1. m-ZrO2 (001) slab in vacuum (P21/c, 8 cation layers), in-plane lattice relaxed, with areas as cut, bare: r²SCAN+rVV10 (remark: not checked against measurements) distance between cation planes 1 and 2, counting inward from the surface (average of top and bottom faces) 2.628 Å, distance between cation planes 2 and 3, counting inward from the surface (average of top and bottom faces) 2.711 Å, distance between cation planes 3 and 4, counting inward from the surface (average of top and bottom faces) 2.641 Å, distance between cation planes 4 and 5, counting inward from the surface (average of top and bottom faces) 2.695 Å
2. a free-standing (001) film of 6 cation layers cut from monoclinic (P21/c) HfO2, with 2 × (O replaced by NH) on each face per 26 Å² cell: r²SCAN+rVV10 (remark: not checked against measurements) distance between cation planes 1 and 2, counting inward from the surface (average of top and bottom faces) 2.526 Å, distance between cation planes 2 and 3, counting inward from the surface (average of top and bottom faces) 2.614 Å, distance between cation planes 3 and 4, counting inward from the surface (average of top and bottom faces) 2.617 Å
3. slab model of the orthorhombic Pca21 Hf0.5Zr0.5O2 (110) surface (free-standing, 8 cation layers), polar axis c, Hf and Zr in alternate planes, with 2 × (O replaced by 2 F) on each face per 37 Å² cell: r²SCAN+rVV10 (remark: not checked against measurements) distance between cation planes 1 and 2, counting inward from the surface (average of top and bottom faces) 1.636 Å, distance between cation planes 2 and 3, counting inward from the surface (average of top and bottom faces) 2.024 Å, distance between cation planes 3 and 4, counting inward from the surface (average of top and bottom faces) 1.616 Å, distance between cation planes 4 and 5, counting inward from the surface (average of top and bottom faces) 2.035 Å
4. unsupported w-AlN(0001) film (P6_3mc, 3 cation layers), 2×2 cell, with 1 × (N³⁻ added on the positive face and N³⁻ taken off on the negative face) per 33 Å² cell: r²SCAN+rVV10 (remark: not checked against measurements) d_1,2 (cation layers numbered from the P+ surface) 2.473 Å, d_2,3 (cation layers numbered from the P+ surface) 2.450 Å
5. isolated slab of 6 cation layers cleaved from bulk brookite TiO2 parallel to (001), indexed on a 9.2 × 5.4 × 5.1 Å cell, bare: r²SCAN+rVV10 (remark: not checked against measurements) distance between cation planes 1 and 2, counting inward from the surface (average of top and bottom faces) 2.794 Å, distance between cation planes 2 and 3, counting inward from the surface (average of top and bottom faces) 2.548 Å, distance between cation planes 3 and 4, counting inward from the surface (average of top and bottom faces) 2.556 Å
6. free-standing α-PbO2-type (Pbcn) GeO2(001) slab with 6 cation layers, indexed on a 4.3 × 5.3 × 4.8 Å cell, bare: r²SCAN+rVV10 (remark: not checked against measurements) distance between cation planes 1 and 2, counting inward from the surface (average of top and bottom faces) 2.433 Å, distance between cation planes 2 and 3, counting inward from the surface (average of top and bottom faces) 2.404 Å, distance between cation planes 3 and 4, counting inward from the surface (average of top and bottom faces) 2.379 Å
7. unsupported w-ZnO(0001) film (P6_3mc, 3 cation layers), 2×2 cell, with 2 × (F⁻ added on the positive face and H⁺ added on the negative face) per 36 Å² cell: r²SCAN+rVV10 (remark: not checked against measurements) d_1,2 (cation layers numbered from the P+ surface) 2.600 Å, d_2,3 (cation layers numbered from the P+ surface) 2.608 Å
8. free-standing (01-12)-cut membrane of corundum-structured Al2O3 (R-3c) comprising 14 cationic layers, indexed on a 4.8 × 4.8 × 13.0 Å cell, bare: r²SCAN+rVV10 (remark: not checked against measurements) distance between cation planes 1 and 2, counting inward from the surface (average of top and bottom faces) 1.277 Å, distance between cation planes 2 and 3, counting inward from the surface (average of top and bottom faces) 2.116 Å, distance between cation planes 3 and 4, counting inward from the surface (average of top and bottom faces) 1.400 Å, distance between cation planes 4 and 5, counting inward from the surface (average of top and bottom faces) 2.059 Å, distance between cation planes 5 and 6, counting inward from the surface (average of top and bottom faces) 1.415 Å, distance between cation planes 6 and 7, counting inward from the surface (average of top and bottom faces) 2.058 Å